First-principles data

A Si atom (in H2ISi; bonded to 2 H and I, and to Si of the surface) of the adsorbed product of the step Si-H* + SiH2I2 → Si-SiH2I* + HI on Si(100)-(2×1) with the dangling bond of every dimer atom saturated by one H (surface coverage 0.85 nm⁻²) was studied in HSE06 ΔSCF on r2SCAN+rVV10 geometries (remark: not checked against measurements; the product may have lower forms), where its core-level Si 2p3/2 binding-energy shift (relative to Si bonded to 2 H and 2 I in gaseous SiH2I2) equals -2.65 eV.

A Si atom (in C2H9N2Si; bonded to N and 2 C, and to O of the surface) of the adsorbed product of the step O-SiMe2(NMe2)* + N2H4 → O-SiMe2(NHNH2)* + HNMe2 (earlier: SiMe2(NMe2)2 binds at O-H and loses NMe2 as HNMe2) on OH-terminated α-cristobalite SiO2(101) bearing 4.9 single Si–OH groups per square nanometer (surface coverage 0.61 nm⁻²) was studied in PBEsol ΔSCF on r2SCAN+rVV10 geometries (remark: not checked against measurements; the product may have lower forms), where its core-level Si 2p3/2 binding-energy shift (relative to Si bonded to 2 N and 2 C in gaseous SiMe2(NMe2)2) equals 0.96 eV.

Within PBEsol ΔSCF on r2SCAN+rVV10 geometries, a Si atom (in C3H9Si; bonded to 3 C, and to Ta of the surface) of reacted SiMe3Cl (split into C3H9Si (on Ta) and Cl (on Ta)) on distorted, bare (100) slab of cubic TaN (surface coverage 0.65 nm⁻²) (remark: not checked against measurements; the thin slab distorts; the surface is metastable, as it has a lower form; the slab is probably too thin, so it may be 0.4 eV off; other products may be lower) is found to have a core-level Si 2p3/2 binding-energy shift (relative to Si bonded to 3 C and Cl in gaseous SiMe3Cl, after adding the adsorbate-free surface's work function) of -4.00 eV.

A Si atom (bonded to 3 H, and to 2 Ni of the surface; one of 2 alike) of intact adsorbed Si2H6 on bare NiAl(110) (coverage 1.08 per nm²) was studied in r2SCAN ΔSCF on r2SCAN+rVV10 geometries (remark: not checked against measurements; partly dissociated, with a bond stretched by over 18%), where its core-level Si 2p3/2 binding-energy shift (relative to Si bonded to 3 H and Si in gaseous Si2H6, after adding the adsorbate-free surface's work function) equals -1.90 eV, its initial-state part of the Si 2p3/2 shift (relative to Si bonded to 3 H and Si in gaseous Si2H6, after adding the adsorbate-free surface's work function) equals 1.11 eV and its final-state (screening) part of the Si 2p3/2 shift (relative to Si bonded to 3 H and Si in gaseous Si2H6, after adding the adsorbate-free surface's work function) equals -3.01 eV.